YScO3 [P63/mmc] by HSE06 -> theoretical minimum direct band gap 4.923 eV
CdAl2Te4 [Fd-3m] by SCAN -> theoretical minimum direct band gap 1.243 eV
TiO2 [P42/nmc], fixed HfO2 cell by LDA -> theoretical minimum direct band gap 2.022 eV; vs experiment: unstrained TiO2 (anatase, I41/amd): smallest direct gap = 3.5 eV
WMo3Te8 [P-6m2] by rSCAN -> theoretical minimum direct band gap 1.024 eV